Relaxed structures from a DFT study of a Si vacancy near the interface of SiO2 on the polar faces of 4H-SiC (model 4)

They can include metastable forms and reference structures, such as a clean host or a free molecule. Learned potentials proposed many of the starting structures, and made any amorphous part.

A periodic cell (C92H8O62Si117, charge +1, net moment 1 μB), relaxed in r2SCAN:
279
Lattice="11.0972 0 0 -0.4268 11.089 0 -0.2095 -0.4619 25.8273" pbc="T T T"
C 10.205 9.227 0.571
C 1.625 0.409 0.731
C 9.717 1.136 0.725
C 6.691 1.922 0.705
C 0.744 3.347 0.721
C 8.87 4.134 0.653
C 7.156 9.977 0.694
C 5.905 4.723 0.816
C 2.927 5.555 0.8
C -0.047 6.299 0.785
C 8.036 7.044 0.794
C 5.056 7.749 0.836
C 2.17 8.582 0.797
C 4.157 10.68 0.776
C 3.748 2.578 0.861
Si 6.29 0.16 1.284
Si 0.328 1.628 1.337
Si 8.428 2.387 1.301
Si 10.577 4.59 1.346
Si 1.672 6.816 1.342
Si 9.758 7.534 1.316
Si 0.789 9.768 1.331
Si 8.902 10.47 1.258
Si 3.32 0.845 1.408
Si 2.462 3.834 1.361
Si 7.613 5.317 1.373
Si 4.633 6.017 1.366
Si 6.759 8.248 1.383
Si 5.43 3.065 1.525
Si 3.832 8.982 1.534
C 6.308 0.128 3.245
C 0.326 1.635 3.239
C 8.441 2.365 3.218
C 10.588 4.588 3.244
C 9.759 7.541 3.226
C 8.896 10.476 3.188
C 3.314 0.848 3.334
C 2.476 3.831 3.264
C 7.613 5.306 3.266
C 4.651 6.024 3.269
C 1.664 6.837 3.272
C 6.772 8.264 3.269
C 0.788 9.756 3.268
C 5.458 3.064 3.36
C 3.812 8.988 3.366
Si 9.712 1.124 3.829
Si 1.576 0.41 3.857
Si 6.752 1.833 3.9
Si 3.744 2.588 3.914
Si 0.763 3.361 3.858
Si 8.889 4.078 3.874
Si 5.917 4.803 3.913
Si 2.931 5.562 3.875
Si -0.053 6.321 3.862
Si 8.059 7.034 3.875
Si 5.091 7.741 3.922
Si 10.169 9.252 3.85
Si 7.186 9.989 3.856
Si 2.1 8.553 3.953
Si 4.181 10.703 3.968
C 9.73 1.13 5.727
C 0.762 3.342 5.742
C 10.22 9.274 5.736
C 6.74 1.806 5.786
C 3.749 2.543 5.782
C 8.896 4.069 5.762
C 5.924 4.785 5.787
C 2.939 5.545 5.758
C -0.024 6.33 5.753
C 8.075 7.027 5.763
C 5.102 7.734 5.792
C 7.205 9.98 5.752
C 2.187 8.655 5.87
C 4.09 10.609 5.885
Si 10.994 -0.082 6.347
Si 8.038 0.6 6.412
Si 5.02 1.287 6.443
Si 2.038 2.165 6.387
Si 10.162 2.844 6.396
Si 7.193 3.548 6.417
Si 4.212 4.301 6.401
Si 1.233 5.073 6.384
Si 9.353 5.801 6.392
Si 6.369 6.509 6.416
Si 3.398 7.265 6.415
Si 0.43 8.071 6.414
Si 8.491 8.756 6.392
Si 5.513 9.452 6.43
C 2.832 9.93 6.554
C 2.596 10.152 8.092
C -0.021 -0.119 8.224
C 2.082 2.076 8.241
C 8.075 0.596 8.3
C 5.089 1.323 8.318
C 10.194 2.817 8.291
C 7.222 3.548 8.307
C 4.233 4.279 8.27
C 1.241 5.032 8.26
C 9.35 5.773 8.278
C 6.362 6.504 8.296
C 3.394 7.23 8.287
C 0.392 8 8.288
C 8.504 8.739 8.277
C 5.541 9.458 8.315
Si 1.714 0.329 8.804
Si 9.776 1.093 8.927
Si 6.798 1.828 8.946
Si 3.811 2.56 8.894
Si 0.798 3.321 8.91
Si 8.928 4.054 8.937
Si 5.935 4.776 8.918
Si 2.956 5.505 8.89
Si -0.038 6.26 8.89
Si 8.065 7.004 8.899
Si 5.09 7.739 8.936
Si 2.123 8.471 8.878
Si 10.209 9.238 8.885
Si 7.238 9.963 8.947
Si 4.25 10.675 8.923
C 1.707 0.355 10.694
C 2.961 5.495 10.749
C 9.777 1.074 10.827
C 6.802 1.826 10.835
C 3.807 2.557 10.758
C 0.817 3.32 10.796
C 8.943 4.05 10.835
C 5.93 4.769 10.794
C -0.028 6.255 10.756
C 8.06 7 10.761
C 5.083 7.745 10.821
C 2.114 8.485 10.752
C 10.211 9.249 10.759
C 7.235 9.965 10.841
C 4.233 10.68 10.828
Si 1.692 6.736 11.35
Si 9.785 7.5 11.327
Si 0.841 9.738 11.342
Si 3.392 0.856 11.417
Si 0.403 1.579 11.382
Si 5.491 3.042 11.443
Si 2.545 3.771 11.413
Si 7.633 5.273 11.421
Si 4.648 6.009 11.405
Si 6.8 8.236 11.44
Si 6.375 0.102 11.479
Si 8.509 2.329 11.487
Si 10.649 4.566 11.493
Si 3.788 8.957 11.484
Si 8.939 10.432 11.516
C 9.777 7.498 13.143
C 0.382 1.59 13.243
C 1.726 6.686 13.189
C 0.876 9.788 13.184
C 3.424 1.011 13.336
C 2.658 3.653 13.311
C 7.595 5.259 13.3
C 4.626 6.013 13.271
C 6.805 8.229 13.326
C 6.371 0.106 13.376
C 8.49 2.341 13.406
C 5.336 2.996 13.356
C 10.679 4.59 13.494
C 3.764 8.961 13.455
C 8.945 10.401 13.538
C 3.8 2.557 13.775
Si 8.127 7 13.827
Si 1.694 0.403 13.862
Si 5.838 4.757 13.9
Si 2.957 5.447 13.879
Si 0.032 6.468 13.934
Si 5.115 7.69 13.938
Si 1.931 8.415 13.925
Si 10.379 9.094 13.935
Si 9.808 1.093 13.992
Si 6.755 1.845 14.009
Si 0.888 3.265 13.955
Si 8.891 4.096 14.023
Si 4.212 10.741 13.974
Si 7.158 9.923 14.069
H 3.781 2.566 14.868
C 0.412 8.008 15.147
O 8.458 6.961 15.436
O 1.516 0.427 15.507
O 5.666 4.873 15.527
O 2.821 5.424 15.507
O 10.08 1.201 15.622
O 6.935 1.915 15.637
O 0.912 2.998 15.596
O 8.63 4.331 15.645
O 5.388 7.48 15.552
O 4.262 10.668 15.615
O 6.771 9.847 15.691
Si 0.492 1.521 16.175
H 0.415 8.066 16.229
Si 8.473 5.725 16.494
Si 5.62 6.18 16.513
Si 5.456 10.201 16.621
Si 2.897 5.488 17.121
Si 6.718 1.846 17.238
O 7.057 5.995 17.295
O 9.799 5.729 17.402
O 1.45 6.107 17.534
O 4.313 6.246 17.474
O 6.269 0.345 17.577
O 5.494 2.841 17.566
O 0.583 1.442 17.761
O 4.863 9.185 17.76
O 3.179 4.098 17.902
O 8.002 2.052 18.217
Si -0.017 6.209 18.242
O -0.355 7.762 18.58
Si 4.457 3.423 18.654
O 10.483 10.383 19.147
Si 0.234 0.874 19.231
Si 4.571 9.616 19.313
O 3.926 -0.265 19.454
O 3.743 2.288 19.508
O 0.051 5.238 19.557
Si -0.028 8.954 19.625
O 5.393 4.308 19.665
O 10.112 1.787 19.802
Si 8.492 1.984 19.779
O 1.574 9.013 19.766
O 5.949 9.998 20.01
O 1.578 0.936 20.135
Si 3.197 0.964 20.2
O 2.247 6.471 20.247
O 4.02 8.367 20.195
O 7.919 3.388 20.4
Si 2.521 8.027 20.63
O 7.944 0.772 20.725
Si 1.081 5.455 20.767
Si 6.431 3.894 20.854
O 8.246 9.29 20.957
O 10.568 8.489 21.098
Si 7.053 10.358 21.088
O 1.806 4.156 21.419
O 5.799 2.603 21.596
O 8.558 6.76 21.738
O 3.644 1.071 21.769
Si 9.144 8.268 21.808
O 6.522 5.149 21.873
O 0.385 6.176 22.043
O 2.136 8.219 22.213
Si 4.567 2.161 22.519
O 6.53 10.09 22.609
Si 7.463 6.119 22.75
Si 2.447 4.377 22.91
O 3.786 3.51 22.963
Si 1.381 7.026 23.03
O 2.608 5.959 23.314
O 6.616 7.395 23.388
O 9.181 8.568 23.421
Si 6.231 8.966 23.74
O 5.195 1.54 23.893
O 8.204 5.187 23.901
O 4.625 9.052 23.982
O 0.961 1.442 24.129
O 7.646 2.55 24.069
O 10.111 3.289 24.102
O 1.481 3.932 24.107
O -0.021 10.065 24.091
O 2.961 -0.314 24.171
O 0.331 7.471 24.188
Si 10.373 8.683 24.52
Si 8.634 3.748 24.581
Si 1.458 0.02 24.692
Si 0.458 2.868 24.696
Si 6.256 2.277 24.867
Si 3.451 9.649 24.9
O 7.02 9.495 25.066
O 5.721 3.835 25.23
O 2.429 8.361 25.236
H 9.513 0.687 25.452
H 2.732 5.119 25.536
H -0.234 5.827 25.517
H 7.792 6.581 25.53
H 3.604 2.094 25.593
H 4.782 7.299 25.57

A periodic cell (C92H8O62Si117, net moment 2 μB), relaxed in r2SCAN:
279
Lattice="11.0972 0 0 -0.4268 11.089 0 -0.2095 -0.4619 25.8273" pbc="T T T"
C 10.19 9.2 0.567
C 1.629 0.372 0.732
C 9.725 1.105 0.741
C 6.687 1.889 0.708
C 0.744 3.302 0.724
C 8.86 4.098 0.651
C 7.147 9.95 0.705
C 3.752 2.552 0.844
C 5.898 4.699 0.821
C 2.923 5.517 0.793
C -0.068 6.258 0.771
C 8.013 7.019 0.797
C 2.15 8.538 0.801
C 4.146 10.628 0.801
C 5.024 7.734 0.888
Si 6.276 0.126 1.302
Si 8.43 2.348 1.311
Si 10.572 4.542 1.343
Si 1.654 6.767 1.33
Si 9.743 7.503 1.311
Si 0.78 9.73 1.338
Si 8.891 10.443 1.27
Si 3.327 0.823 1.404
Si 0.342 1.58 1.376
Si 2.462 3.796 1.363
Si 7.607 5.288 1.377
Si 4.621 5.99 1.382
Si 6.738 8.226 1.401
Si 5.427 3.04 1.53
Si 3.775 8.95 1.612
C 8.454 2.323 3.225
C 10.583 4.519 3.231
C 1.631 6.746 3.241
C 9.745 7.51 3.219
C 0.759 9.718 3.238
C 8.871 10.452 3.189
C 6.291 0.102 3.255
C 3.338 0.838 3.287
C 0.369 1.562 3.278
C 2.48 3.79 3.26
C 7.613 5.28 3.266
C 4.639 6.002 3.282
C 6.743 8.247 3.283
C 5.468 3.048 3.362
C 3.706 8.953 3.476
Si -0.082 6.248 3.834
Si 10.145 9.24 3.844
Si 1.666 0.323 3.925
Si 9.744 1.083 3.856
Si 6.762 1.814 3.904
Si 3.754 2.563 3.922
Si 0.777 3.3 3.877
Si 8.888 4.04 3.876
Si 5.918 4.788 3.919
Si 2.919 5.515 3.871
Si 8.043 7.015 3.875
Si 5.053 7.729 3.944
Si 7.166 9.975 3.869
Si 1.922 8.431 4.028
Si 4.149 10.707 3.979
C 2.942 5.499 5.749
C -0.05 6.251 5.714
C 10.165 9.255 5.726
C 9.793 1.084 5.752
C 6.791 1.828 5.787
C 3.796 2.582 5.791
C 0.798 3.3 5.757
C 8.915 4.047 5.763
C 5.94 4.799 5.791
C 8.066 7.018 5.759
C 5.09 7.748 5.804
C 7.155 9.989 5.764
C 1.816 0.284 5.855
C 4.048 10.734 5.89
Si 0.414 8.014 6.201
Si 8.072 0.602 6.412
Si 5.074 1.365 6.437
Si 2.1 2.097 6.41
Si 10.196 2.816 6.397
Si 7.218 3.562 6.414
Si 4.232 4.3 6.397
Si 1.233 5.031 6.366
Si 9.346 5.782 6.378
Si 6.367 6.521 6.418
Si 3.398 7.205 6.394
Si 8.466 8.753 6.383
Si 5.434 9.495 6.437
Si -0.421 10.945 6.396
C 2.62 10.641 6.545
C 2.552 10.33 8.084
C 1.246 5.059 8.246
C 0.429 8.043 8.155
C -0.036 -0.097 8.276
C 8.074 0.622 8.306
C 5.105 1.383 8.318
C 2.095 2.138 8.285
C 10.204 2.834 8.3
C 7.234 3.581 8.309
C 4.241 4.318 8.272
C 9.358 5.8 8.266
C 6.364 6.534 8.296
C 3.393 7.272 8.27
C 8.497 8.76 8.271
C 5.514 9.499 8.32
Si -0.017 6.305 8.833
Si 2.125 8.556 8.775
Si 10.22 9.264 8.848
Si 1.682 0.414 8.863
Si 9.774 1.11 8.934
Si 6.808 1.863 8.946
Si 3.809 2.606 8.906
Si 0.811 3.356 8.912
Si 8.944 4.08 8.93
Si 5.94 4.807 8.914
Si 2.956 5.542 8.874
Si 8.07 7.029 8.888
Si 5.088 7.772 8.921
Si 7.23 9.991 8.935
Si 4.238 10.747 8.914
C 1.693 0.413 10.736
C 2.961 5.536 10.737
C -0.021 6.306 10.718
C 2.114 8.546 10.69
C 10.218 9.268 10.738
C 9.773 1.11 10.839
C 6.806 1.865 10.84
C 3.815 2.601 10.773
C 0.815 3.365 10.806
C 8.949 4.087 10.835
C 5.934 4.804 10.795
C 8.061 7.031 10.755
C 5.081 7.781 10.81
C 7.232 9.997 10.835
C 4.229 10.73 10.824
Si 1.695 6.791 11.309
Si 9.789 7.534 11.31
Si 0.839 9.778 11.325
Si 3.389 0.903 11.425
Si 0.393 1.627 11.398
Si 5.495 3.079 11.447
Si 2.544 3.813 11.412
Si 7.636 5.308 11.414
Si 4.648 6.046 11.391
Si 6.8 8.269 11.427
Si 6.375 0.139 11.472
Si 8.511 2.366 11.489
Si 10.655 4.614 11.475
Si 3.782 9.001 11.452
Si 8.943 10.46 11.498
C 9.778 7.53 13.129
C 1.726 6.73 13.158
C 0.875 9.823 13.173
C 3.425 1.05 13.345
C 0.378 1.632 13.257
C 2.657 3.692 13.314
C 7.595 5.295 13.296
C 4.626 6.048 13.261
C 6.804 8.261 13.318
C 6.371 0.14 13.375
C 8.49 2.378 13.411
C 5.339 3.032 13.363
C 3.76 8.997 13.434
C 10.681 4.633 13.49
C 8.947 10.431 13.533
C 3.801 2.598 13.781
Si 8.129 7.035 13.815
Si 1.691 0.439 13.858
Si 5.838 4.794 13.894
Si 2.954 5.491 13.861
Si 0.035 6.505 13.915
Si 5.111 7.727 13.921
Si 1.931 8.451 13.907
Si 10.38 9.125 13.923
Si 9.805 1.126 13.992
Si 6.756 1.879 14.009
Si 0.886 3.305 13.958
Si 8.892 4.134 14.017
Si 4.21 10.773 13.964
Si 7.159 9.955 14.06
H 3.781 2.61 14.874
C 0.417 8.036 15.134
O 8.46 6.999 15.428
O 1.512 0.458 15.508
O 5.663 4.913 15.523
O 2.815 5.475 15.495
O 5.375 7.52 15.541
O 10.072 1.228 15.626
O 6.939 1.934 15.641
O 0.904 3.033 15.603
O 8.626 4.367 15.642
O 4.257 10.677 15.607
O 6.773 9.874 15.688
Si 0.485 1.551 16.171
H 0.421 8.089 16.216
Si 8.47 5.764 16.484
Si 5.616 6.222 16.502
Si 5.452 10.214 16.611
Si 2.898 5.517 17.108
Si 6.715 1.856 17.238
O 7.054 6.041 17.286
O 9.792 5.758 17.4
O 1.449 6.127 17.53
O 4.31 6.279 17.468
O 6.247 0.361 17.573
O 5.501 2.864 17.569
O 0.569 1.462 17.76
O 4.864 9.196 17.756
O 3.186 4.125 17.885
O 7.996 2.041 18.227
Si -0.018 6.226 18.237
Si 4.453 3.441 18.648
O -0.354 7.777 18.585
O 10.48 10.393 19.147
Si 0.226 0.886 19.227
Si 4.564 9.629 19.306
O 3.916 -0.254 19.438
O 3.731 2.299 19.489
O 0.054 5.247 19.546
Si -0.034 8.966 19.634
O 5.383 4.317 19.672
O 10.103 1.789 19.81
Si 8.482 1.973 19.79
O 1.567 9.024 19.782
O 5.936 10.015 20.011
O 1.572 0.948 20.126
Si 3.191 0.975 20.189
O 2.249 6.478 20.239
O 4.013 8.38 20.189
O 7.903 3.378 20.407
Si 2.518 8.032 20.636
O 7.946 0.76 20.743
Si 1.083 5.46 20.76
Si 6.418 3.891 20.862
O 8.224 9.267 20.952
O 10.555 8.5 21.102
Si 7.041 10.345 21.099
O 1.801 4.157 21.409
O 5.776 2.603 21.596
O 8.565 6.745 21.746
O 3.635 1.07 21.758
Si 9.134 8.26 21.814
O 6.521 5.144 21.878
O 0.383 6.183 22.03
O 2.137 8.21 22.219
Si 4.552 2.152 22.528
O 6.516 10.062 22.615
Si 7.474 6.097 22.763
Si 2.421 4.364 22.914
O 3.758 3.494 22.973
Si 1.374 7.021 23.038
O 2.593 5.944 23.315
O 6.625 7.37 23.398
O 9.168 8.571 23.42
Si 6.226 8.938 23.755
O 5.185 1.524 23.89
O 8.218 5.15 23.895
O 4.62 9.006 23.992
O 1.006 1.42 24.123
O 7.629 2.523 24.062
O 10.098 3.215 24.106
O 1.435 3.924 24.092
O -0.027 10.053 24.091
O 2.969 -0.369 24.184
O 0.311 7.462 24.18
Si 10.358 8.676 24.528
Si 8.631 3.705 24.586
Si 1.468 -0.011 24.705
Si 0.457 2.824 24.704
Si 6.248 2.25 24.876
Si 3.449 9.592 24.927
O 7.008 9.475 25.074
O 5.717 3.812 25.231
O 2.43 8.302 25.245
H 9.54 0.66 25.468
H 2.75 5.075 25.53
H -0.266 5.784 25.504
H 7.759 6.563 25.533
H 3.61 2.091 25.577
H 4.718 7.316 25.626

A periodic cell (C92H8O62Si117, charge -1, net moment 3 μB), relaxed in r2SCAN:
279
Lattice="11.0972 0 0 -0.4268 11.089 0 -0.2095 -0.4619 25.8273" pbc="T T T"
C 10.236 9.218 0.566
C 1.672 0.395 0.732
C 9.772 1.132 0.737
C 6.737 1.931 0.69
C 0.785 3.331 0.74
C 8.909 4.134 0.655
C 7.198 9.971 0.679
C 5.936 4.728 0.823
C 2.959 5.55 0.812
C -0.013 6.29 0.794
C 8.062 7.04 0.799
C 2.207 8.576 0.796
C 4.204 10.677 0.759
C 3.787 2.577 0.858
C 5.081 7.756 0.857
Si 6.342 0.161 1.264
Si 8.478 2.38 1.308
Si 9.787 7.525 1.326
Si 0.826 9.754 1.336
Si 8.941 10.466 1.266
Si 3.375 0.839 1.425
Si 0.387 1.604 1.386
Si 2.503 3.827 1.387
Si 10.619 4.577 1.367
Si 7.644 5.312 1.386
Si 4.661 6.022 1.388
Si 1.706 6.813 1.36
Si 6.786 8.25 1.397
Si 5.466 3.064 1.533
Si 3.859 9.002 1.57
C 6.406 0.145 3.18
C 8.508 2.36 3.214
C 9.778 7.526 3.231
C 0.808 9.729 3.232
C 8.941 10.465 3.182
C 3.386 0.835 3.307
C 0.411 1.583 3.283
C 2.515 3.826 3.28
C 10.632 4.562 3.257
C 7.642 5.298 3.272
C 4.673 6.031 3.283
C 1.686 6.829 3.281
C 6.79 8.267 3.277
C 5.498 3.063 3.362
C 3.825 9.024 3.398
Si 7.227 10 3.849
Si 1.699 0.325 3.929
Si 9.78 1.104 3.852
Si 6.812 1.837 3.888
Si 3.779 2.566 3.935
Si 0.814 3.32 3.894
Si 8.927 4.068 3.884
Si 5.938 4.804 3.924
Si 2.95 5.562 3.894
Si -0.034 6.301 3.87
Si 8.07 7.031 3.883
Si 5.091 7.765 3.94
Si 10.197 9.241 3.861
Si 2.1 8.562 3.95
Si 4.332 10.766 4.046
C 9.778 1.101 5.747
C 7.233 10.002 5.736
C 6.822 1.843 5.763
C 3.786 2.571 5.797
C 0.815 3.284 5.774
C 8.92 4.058 5.769
C 5.93 4.803 5.793
C 2.929 5.589 5.774
C -0.048 6.281 5.757
C 8.052 7.019 5.769
C 5.074 7.779 5.801
C 10.172 9.231 5.751
C 1.732 0.203 5.858
C 2.056 8.683 5.869
Si 5.1 1.244 6.33
Si 5.466 9.6 6.325
Si 8.069 0.611 6.396
Si 2.108 2.03 6.416
Si 10.195 2.818 6.399
Si 7.208 3.559 6.407
Si 4.212 4.308 6.398
Si 1.233 5.038 6.384
Si 9.333 5.784 6.39
Si 6.335 6.54 6.414
Si 3.356 7.343 6.415
Si 0.35 8.017 6.403
Si 8.462 8.751 6.384
Si 10.605 10.942 6.396
C 2.105 10.111 6.535
C 2.412 10.201 8.081
C 11.004 -0.124 8.284
C 8.038 0.608 8.296
C 5.055 1.348 8.276
C 2.064 2.095 8.292
C 10.174 2.816 8.305
C 7.196 3.559 8.305
C 4.205 4.303 8.275
C 1.212 5.041 8.269
C 9.313 5.774 8.283
C 6.324 6.52 8.297
C 3.346 7.268 8.292
C 0.331 7.995 8.29
C 8.453 8.743 8.279
C 5.481 9.482 8.277
Si 4.173 10.702 8.819
Si 1.626 0.368 8.861
Si 9.729 1.091 8.934
Si 6.75 1.834 8.918
Si 3.785 2.574 8.881
Si 0.784 3.327 8.912
Si 8.901 4.052 8.93
Si 5.905 4.788 8.906
Si 2.926 5.528 8.877
Si -0.076 6.26 8.887
Si 8.025 7.013 8.891
Si 5.052 7.772 8.906
Si 2.051 8.496 8.864
Si 10.153 9.245 8.899
Si 7.176 9.975 8.915
C 1.646 0.378 10.74
C 2.923 5.511 10.747
C 9.729 1.087 10.844
C 6.759 1.837 10.827
C 3.775 2.571 10.76
C 0.776 3.334 10.812
C 8.904 4.057 10.841
C 5.895 4.781 10.794
C -0.07 6.263 10.763
C 8.02 7.008 10.765
C 5.04 7.761 10.81
C 2.061 8.501 10.751
C 10.161 9.25 10.779
C 7.185 9.976 10.829
C 4.168 10.694 10.783
Si 1.651 6.748 11.342
Si 9.742 7.506 11.331
Si 0.79 9.751 11.349
Si 6.317 0.11 11.443
Si 3.348 0.871 11.405
Si 0.352 1.598 11.399
Si 5.452 3.052 11.432
Si 2.509 3.782 11.405
Si 7.595 5.282 11.415
Si 4.61 6.025 11.389
Si 6.756 8.249 11.423
Si 8.463 2.336 11.482
Si 10.61 4.574 11.491
Si 3.741 8.977 11.453
Si 8.888 10.443 11.508
C 1.686 6.695 13.189
C 9.738 7.503 13.152
C 0.831 9.797 13.196
C 3.385 1.022 13.334
C 0.338 1.604 13.263
C 2.62 3.664 13.311
C 7.557 5.27 13.303
C 4.589 6.024 13.264
C 6.766 8.239 13.321
C 6.323 0.113 13.358
C 8.448 2.351 13.411
C 5.299 3.007 13.355
C 3.721 8.973 13.445
C 10.638 4.6 13.504
C 8.901 10.411 13.547
C 3.762 2.568 13.775
Si 8.086 7.01 13.824
Si 1.656 0.414 13.858
Si 5.8 4.768 13.89
Si 2.92 5.457 13.866
Si -0.008 6.473 13.935
Si 5.073 7.704 13.922
Si 1.891 8.424 13.921
Si 10.335 9.101 13.94
Si 9.765 1.103 13.997
Si 6.712 1.85 13.992
Si 0.85 3.279 13.956
Si 8.85 4.104 14.021
Si 4.168 10.752 13.957
Si 7.114 9.936 14.052
H 3.744 2.576 14.868
C 0.374 8.011 15.153
O 8.416 6.97 15.441
O 1.488 0.44 15.511
O 5.631 4.887 15.523
O 2.793 5.428 15.504
O 5.345 7.495 15.544
O 10.044 1.21 15.634
O 6.899 1.9 15.627
O 0.879 3.015 15.605
O 4.216 10.678 15.607
O 8.589 4.337 15.652
O 6.729 9.866 15.685
Si 0.461 1.534 16.168
H 0.38 8.066 16.235
Si 8.434 5.733 16.493
Si 5.584 6.196 16.5
Si 5.412 10.213 16.605
Si 2.874 5.484 17.111
Si 6.704 1.839 17.225
O 7.017 6.009 17.296
O 9.754 5.727 17.419
O 1.419 6.082 17.534
O 4.28 6.257 17.471
O 6.208 0.355 17.579
O 5.52 2.875 17.577
O 4.829 9.189 17.747
O 0.567 1.455 17.759
O 3.176 4.098 17.899
O 8.008 2.007 18.19
Si -0.046 6.193 18.243
O -0.371 7.75 18.582
Si 4.458 3.432 18.652
O 10.504 10.373 19.128
Si 0.24 0.867 19.222
Si 4.582 9.596 19.311
O 3.954 -0.279 19.509
O 3.754 2.269 19.478
O 0.036 5.229 19.565
Si -0.015 8.944 19.613
O 5.376 4.318 19.68
O 1.59 8.988 19.728
O 10.104 1.757 19.804
Si 8.484 1.957 19.756
O 5.99 9.926 19.978
O 1.589 0.928 20.121
Si 3.209 0.966 20.211
O 2.247 6.451 20.229
O 4.03 8.337 20.177
O 7.912 3.371 20.355
Si 2.528 8.006 20.612
O 7.917 0.755 20.7
Si 6.439 3.89 20.845
Si 1.079 5.446 20.77
O 8.293 9.303 20.953
O -0.497 8.494 21.094
Si 7.065 10.329 21.075
O 1.803 4.148 21.421
O 5.809 2.597 21.579
O 8.588 6.766 21.722
O 3.64 1.105 21.777
Si 9.178 8.271 21.813
O 6.569 5.139 21.86
O 0.395 6.18 22.041
O 2.147 8.212 22.188
Si 4.586 2.176 22.529
O 6.538 10.061 22.587
Si 7.506 6.109 22.747
O 3.813 3.539 22.942
Si 2.455 4.376 22.914
Si 1.396 7.031 23.032
O 2.621 5.96 23.296
O 6.641 7.377 23.363
O 9.213 8.569 23.416
Si 6.251 8.943 23.738
O 5.226 1.564 23.889
O 8.262 5.184 23.884
O 4.647 9.033 23.965
O 1.013 1.437 24.131
O 7.673 2.571 24.052
O 10.151 3.268 24.11
O 1.505 3.924 24.111
O 0.005 10.068 24.09
O 2.99 -0.341 24.159
O 0.349 7.475 24.18
Si 10.397 8.69 24.536
Si 8.678 3.745 24.594
Si 1.496 0.01 24.709
Si 0.496 2.849 24.725
Si 6.292 2.297 24.874
Si 3.484 9.632 24.908
O 7.064 9.452 25.045
O 5.757 3.856 25.226
O 2.467 8.339 25.228
H 9.591 0.687 25.465
H 2.766 5.111 25.549
H -0.203 5.812 25.527
H 7.814 6.581 25.536
H 3.635 2.11 25.591
H 4.794 7.31 25.593
